Computed values

At the DFT-PBE level, ordered Ga0.75Al0.25As [P3m1, No. 156] shows an electron effective mass of 0.03 m_e.

According to DFT-PBE, CaCdAsBr [Pmm2, No. 25] has an electron effective mass of 0.25 m_e.

According to PBE+U, AgSnFe2F9 [C2/c] has a largest spin moment on one atom of 4.410 μB.

Experimentally, C (Fd-3m) has a band gap of 5.4 eV (diamond, 300 K). At the HSE06+D4 level, C [Fd-3m] shows a calculated band gap of 5.3 eV.